[r²SCAN] Al1 Li1 O4 Zn2 [I-42m]: mean electron effective mass = 0.34 electron masses
[mBJ] Al2 Ga1 N4 Sc1 [P2/m]: mean electron effective mass = 0.61 electron masses
[rVV10] Al1 Se1 Si1 [R-3m]: mean electron effective mass = 0.57 electron masses
[r²SCAN] Ca2Ti2SnSiO10 [C2]: mean electron effective mass = 1.18 electron masses
[rVV10] HgSnS2 [P63mc]: mean electron effective mass = 0.26 electron masses
[mBEEF] Al1 In1 S1 Si1 [Cc]: mean electron effective mass = 0.31 electron masses
[LDA] Mg2 S3 Te1 Zn2 [Amm2]: mean electron effective mass = 0.19 electron masses
[PBEsol+D3] SrAl2Ge2O8 [P-3]: mean electron effective mass = 0.44 electron masses